Computed values

Ti in place of one Co atom 1.9 Å below the Co/Si-terminated CoSi2(110) surface, Ti relaxes off the site by RPBE on rescaled rev-vdW-DF2 geometries (remark: the same calculation in rev-vdW-DF2 missed its lab check on pure metals; metastable, as the impurity lies lower away from the site; reference state: metastable, as the impurity lies lower away from the site) → energy change on moving the impurity to this site from an equivalent site 3.8 Å below the surface -0.52 eV
B substituting for one Al atom in the outermost atomic layer of Al-terminated NiAl(100) by rev-vdW-DF2 (remark: this method missed its lab check on pure metals) → energy change on moving the impurity to this site from an equivalent site 5.7 Å below the surface -1.09 eV
ZnS [F-43m], Hg on Zn's site at the intrinsic stacking fault on (111), charge 0 by r2SCAN (remark: not checked against measurements) → segregation energy at the site closest to the fault plane (negative = bound) -0.010 eV, segregation energy at the lowest-energy site near the fault (negative = bound) -0.011 eV, Δγ per 1% of sites (dilute random solution estimate) 0.0 mJ/m²